Simulation summary

r²SCAN+rVV10 gives TbSeBr [Pmmn] a mean Bader atomic volume of terbium of 16.8 Å³, a mean Bader atomic volume of selenium of 35.8 Å³ and a mean Bader atomic volume of bromine of 39.3 Å³.

r²SCAN+rVV10 predicts that NaAg5Cl12 [P-1, No. 2] has an intralayer electron effective mass of 26 m0, an electron DOS effective mass of 11 m0, a conduction-band effective DOS at 300 K of 9.5e+20 cm^-3, a CB1–CB2 separation within the CBM spin channel of 0.08 eV, a hole effective mass mp* of 18 m0 and a hole mass mh along the layers of 18 m0.